Simulation summary

Mg2SSe (010) surface in Pmmn, 10.6 Å thin film by HSE06 hybrid DFT → conduction band minimum below the vacuum level 2.68 eV
CsHS2O7 (001) surface in P-1, 8.6 Å thin film by HSE06 hybrid DFT → conduction band minimum below the vacuum level 1.22 eV
In2Al3P2As3 (100) surface in C2, 9.1 Å thin film by TM → conduction band minimum below the vacuum level 3.50 eV
BaYCuSe3 (010) surface in P21/m, 8.2 Å thin film by HSE06 hybrid DFT → conduction band minimum below the vacuum level 2.69 eV
Ba2CaS3 (100) surface in Immm, 4.3 Å thin film by DFT (PBEsol) → conduction band minimum below the vacuum level 1.70 eV
NaGeSb (10-10) surface in P63mc, 7.0 Å thin film by DFT-LDA → conduction band minimum below the vacuum level 3.39 eV
ZrSnO4 (110) surface in C2/c, 9.2 Å thin film by HSE06 hybrid DFT → conduction band minimum below the vacuum level 2.65 eV
NaCd4As3 (11-20) surface in R-3m, 4.4 Å thin film by DFT-LDA → conduction band minimum below the vacuum level 4.00 eV
SrNiTeO6 (11-20) surface in P312, 7.5 Å thin film by r²SCAN+rVV10 (remark: doubtful: the cells may be in different spin or electronic states, so their differences needn't come from the stated change) → conduction band minimum below the vacuum level 5.89 eV
CsPb2F5 (100) surface in I4/mmm, 11.8 Å thin film by DFT-LDA (remark: doubtful: the cell's symmetry or starting geometry may have kept it from a lower structure) → conduction band minimum below the vacuum level 1.80 eV
InGa3AlP5 in Imm2, (100) surface, 7.8 Å film by r2SCAN meta-GGA → conduction band minimum below the vacuum level 4.10 eV
scandium sesquitelluride (010) surface in P21/m, 6.1 Å thin film by DFT (PBEsol) → conduction band minimum below the vacuum level 4.44 eV